[GGA-PBEsol] dimanganese boride (Mn2B) (space group I4/mcm, #140), Fe_Mn, 1 out of 16: energy of substitution = 0.29 eV
[r²SCAN] NiVNb (space group Amm2, #38), Zr_V (site 1 of 3), 1 out of 12: energy of substitution = 1.60 eV
[r²SCAN] Y7Ga3N2 (space group P2/m), Sn substituting for Ga (16-fold site), 1 in 6: energy of substitution = -0.65 eV
[SevenNet-0 (machine-learned potential)] D019 Ti3In (space group P63/mmc), Y substituting for In, 1 in 6: energy of substitution = 1.71 eV
[GGA-PBEsol] BiNb3 (space group Pm-3n, #223), Sb_Bi, 1 out of 8: energy of substitution = -1.21 eV
[PET-OMat-S (machine-learned potential)] CoNb2Si2 (space group C2/m, #12), Al_Co, 1 out of 6: energy of substitution = 1.55 eV
[GGA-PBEsol] Ga3Y (space group Pm-3m, #221), Ca_Y, 1 out of 8: energy of substitution = 1.08 eV
[r2SCAN+rVV10] Y3ScIn4N8 (space group Cm), Ti substituting for In (site 3 of 4), 1 in 8: energy of substitution = -2.71 eV
[HSE] lithium peroxide (LiO) (space group P42/mnm, #136), K_Li, 1 out of 16: energy of substitution = 1.95 eV
[GGA-PBEsol] Al2Ag2SSe3 (space group C2, #5), I_S, 1 out of 4: energy of substitution = 2.15 eV
[r2SCAN+SOC] Ti3CrAl2C2 (space group P3m1), Sc substituting for Ti (site 3 of 3), 1 in 12 (remark: doubtful: it includes the strain energy of another functional's geometry): energy of substitution = 0.83 eV
[GGA-PBEsol] CrCaF6 (space group R-3, #148), Bi_Ca, 1 out of 4: energy of substitution = 4.14 eV
[r²SCAN] Pd2P (space group P31m, #157), Cu_Pd (11-fold site), 1 out of 18 (remark: doubtful: this method may have relaxed the cell to another structure than the given one): energy of substitution = 0.74 eV
[HSE] PdRaO3 (space group P63mc, #186), Cu_Pd, 1 out of 6 (remark: doubtful: it includes the strain energy of another functional's geometry): energy of substitution = 1.78 eV
[PET-OMat-S (machine-learned potential)] platinum ditelluride (PtTe2), Ti_Pt in a sheet, 1 out of 12 (remark: doubtful): energy of substitution = -0.37 eV
[optB88-vdW] SnPb2MgS4 (space group P-1, #2), Bi_Mg, 1 out of 4 (remark: doubtful): energy of substitution = 2.60 eV
[SevenNet-l3i5 (machine-learned potential)] Cd4S3Te (space group Cm), P substituting for Te, 1 in 4: energy of substitution = 0.97 eV
[GGA-PBEsol] NiSnSb (space group R-3m), Pb substituting for Sb, 1 in 8 (remark: doubtful): energy of substitution = 0.36 eV
[SevenNet-l3i5 (machine-learned potential)] ZrCuP2 (space group P4/nmm, #129), Mn_Cu, 1 out of 8: energy of substitution = -0.72 eV
[PET-OMat-S (machine-learned potential)] Nb3TiS6 (space group P6322, #182), P_S, 1 out of 24: energy of substitution = 1.06 eV
[GGA-PBEsol] InNbO4 (space group P2/c), Ge substituting for Nb, 1 in 4: energy of substitution = 6.04 eV
[HSE] tellurantimony (antimony(III) telluride), Hg_Sb, 1 out of 14 (remark: doubtful: it includes the strain energy of another functional's geometry): energy of substitution = 0.24 eV
[SCAN+rVV10] BiSb5Te9 (space group P3m1, #156), Sn_Bi, 1 out of 4 (remark: doubtful: it includes the strain energy of another functional's geometry): energy of substitution = 0.00 eV
[GGA-PBEsol] Al5Ga3N7As (space group Cm, #8), Sn_Ga (site 1 of 3), 1 out of 6: energy of substitution = 2.11 eV
[HSE] ScZrBi (space group I4/mmm), Ta substituting for Zr, 1 in 10: energy of substitution = 0.76 eV
[SCAN+rVV10] RhNb (space group Pmma, #51), Hf_Nb (site 2 of 2), 1 out of 12 (remark: doubtful: it includes the strain energy of another functional's geometry): energy of substitution = -0.58 eV
[rev-vdW-DF2] Sn2GeSi9 (space group P1, #1), Al_Sn (next to 2 Ge and 2 Si), 1 out of 4 (remark: doubtful: it includes the strain energy of another functional's geometry): energy of substitution = -0.30 eV
[GGA-PBEsol] Sr5Sn3 (space group Fmmm), Sb substituting for Sn (8-fold site), 1 in 12: energy of substitution = -0.89 eV
[r²SCAN] Fe5Al8 (space group I-43m), Mo substituting for Al (12-fold site), 1 in 16 (remark: doubtful): energy of substitution = 1.34 eV
[r²SCAN] CaCl2 (space group P42/mnm), In substituting for Ca, 1 in 8: energy of substitution = 5.25 eV
[r2SCAN+SOC] Ta2ZrSi2 (space group P4/mbm, #127), W_Zr, 1 out of 6: energy of substitution = 1.63 eV
[DFT-LDA] discandium carbide (Sc2C) (space group P-3m1, #164), La_Sc, 1 out of 18 (remark: doubtful: it includes the strain energy of another functional's geometry): energy of substitution = 0.95 eV